With PET-MAD-S 1.6 (machine-learned potential), we obtain for Ta$_{3}$WO$_{6}$ in R3 a VRH shear modulus G of 98.53 GPa, a Hill-averaged Young's modulus of 259.2 GPa, an elastic modulus C$_{11}$ of 322.8 GPa, an elastic modulus C$_{12}$ of 171.9 GPa, an elastic modulus C$_{13}$ of 168.7 GPa and an elastic modulus C$_{33}$ of 471.2 GPa.

Calculations on Au3Ni2In in P-6m2 with PET-OMat-S (machine-learned potential) yield a VRH shear modulus G of 25.44 GPa, a Hill-averaged Young's modulus of 71.49 GPa, an elastic modulus C$_{11}$ of 138.2 GPa, an elastic modulus C$_{12}$ of 110.6 GPa, an elastic modulus C$_{13}$ of 112.5 GPa and an elastic modulus C$_{33}$ of 204.1 GPa.

With PET-OMat-S (machine-learned potential), we obtain for MgGeN$_{2}$ in I$\bar{4}$2d a VRH shear modulus G of 80.55 GPa, a Hill-averaged Young's modulus of 203.6 GPa, an elastic modulus C$_{11}$ of 233.0 GPa, an elastic modulus C$_{12}$ of 85.98 GPa, an elastic modulus C$_{13}$ of 121.7 GPa and an elastic modulus C$_{33}$ of 170.4 GPa.

With PET-OMAD-S (machine-learned potential), we obtain for HfSi in Cmcm a VRH shear modulus G of 79.80 GPa, a Hill-averaged Young's modulus of 201.7 GPa, an energy difference ΔE with respect to the Pnma phase of 4.82 meV/atom, a ν$_{VRH}$ of 0.264, a longitudinal wave velocity of the polycrystalline aggregate of 4.924 km/s and a transverse sound velocity v$_{t}$ of the polycrystalline aggregate of 2.788 km/s.